Computed values

[AM05] cubic cesium silver iron chloride, (110) facet, 14.3 Å film (remark: not the ground state; doubtful: the smearing may have much effect on the result): magnetic moment per atom = 0.5 μ_B/atom
[PBEsol] FeCoAl2 in Fm-3m, (110) surface, 10.0 Å film: magnetic moment per atom = 0.3 μ_B/atom
[r2SCAN+rVV10] PdCrO₄ in I4₁md: magnetic moment per atom = 0.3 μ_B/atom
[r2SCAN] HfFeRhAl in F-43m, (110) surface, 10.8 Å film: magnetic moment per atom = 0.2 μ_B/atom
[TASK] Pt12CoNi2 in I4/m: magnetic moment per atom = 0.6 μ_B/atom
[PBEsol] Fe2Ge in P-62m, (10-10) surface, 5.7 Å film: magnetic moment per atom = 1.5 μ_B/atom
[PBEsol] Pt₂Co₄NiAl₇ in Pm: magnetic moment per atom = 0.2 μ_B/atom
[r2SCAN] CdCoOS, (100) thin film, about 11 Å thick (on the ordered crystal's own axes), with Pb for the outermost Cd (remark: doubtful: the cells may differ in a second way, such as a distortion that only some of them made, so their differences needn't come from the stated change): magnetic moment per atom = 0.5 μ_B/atom
[r2SCAN+rVV10] HCoOCl in P6₃mc, (11-20) facet, 4.9 Å film: magnetic moment per atom = 0.8 μ_B/atom
[HISS] Fe₈Pt in I4/mmm, (100) facet, 8.6 Å film: magnetic moment per atom = 2.7 μ_B/atom
[PBEsol] Co₃Ag₂Al in C2/m, (100) facet, 12.2 Å film: magnetic moment per atom = 0.8 μ_B/atom
[r2SCAN] cubic potassium hexabromorhenate(IV) (remark: not the ground state): magnetic moment per atom = 0.3 μ_B/atom
[r2SCAN] CoPt₃Ni₃ in Imm2, (010) facet, 9.0 Å film: magnetic moment per atom = 0.8 μ_B/atom
[HSE06] Co₃Pt₂Al in P4/mmm, (101) facet, 10.4 Å film: magnetic moment per atom = 1.1 μ_B/atom
[PBEsol] LaFeSi₂ in Cmcm, (001) facet, 10.0 Å film: magnetic moment per atom = 0.2 μ_B/atom
[PBEsol] CuNi₂GeO₆ in R3: magnetic moment per atom = 0.1 μ_B/atom
[LDA] FePdNi₄ in C2/m: magnetic moment per atom = 0.9 μ_B/atom
[sX-LDA] chromium(III) oxide in Immm (remark: not the ground state): magnetic moment per atom = 1.2 μ_B/atom
[PBEsol] Cr₂Mn₃Al in P4/mmm, (110) facet, 4.0 Å film (remark: doubtful): magnetic moment per atom = 0.5 μ_B/atom
[rMS-RPBEl] Rh₃Ni₅ in Cmmm (remark: doubtful): magnetic moment per atom = 0.7 μ_B/atom
[HSEsol] Mn₂Rh₃Ge, (010) thin film, about 13 Å thick (on the ordered crystal's own axes), with Re for the outermost Mn: magnetic moment per atom = 1.4 μ_B/atom
[vdW-DF-cx] TaWIr₃Co₃ in Amm2: magnetic moment per atom = 0.0 μ_B/atom
[r2SCAN+rVV10] Cr₂Al₃ in P4₁32, (001) facet, 12.9 Å film (remark: doubtful): magnetic moment per atom = 0.4 μ_B/atom
[PBEsol] Mn₂Fe in C2/m, (110) facet, 11.7 Å film (remark: doubtful): magnetic moment per atom = 0.1 μ_B/atom
[LDA] Co4Ni5 in I4/mmm, (100) surface, 11.0 Å film: magnetic moment per atom = 1.1 μ_B/atom
[PBEsol] BiMnSe3 in P21/m: magnetic moment per atom = 0.6 μ_B/atom
[HSE06] IrCoPtAl in P4mm, (110) surface, 7.8 Å film: magnetic moment per atom = 0.6 μ_B/atom
[mBEEF] Ni₃Cu in P4/mmm, (110) facet, 3.5 Å film: magnetic moment per atom = 0.6 μ_B/atom
[PBEsol] La₃MnGa₃Ge₂ in P-62m (remark: not the ground state): magnetic moment per atom = 0.3 μ_B/atom
[LDA] SrMnNiAs₂ in I-4m2, (100) facet, 4.0 Å film: magnetic moment per atom = 0.6 μ_B/atom
[PBEsol] Sr2CuP2O8 in C2/m (remark: not the ground state): magnetic moment per atom = 0.1 μ_B/atom
[PBEsol] Fe₂PtPdSiGe in P4mm: magnetic moment per atom = 0.6 μ_B/atom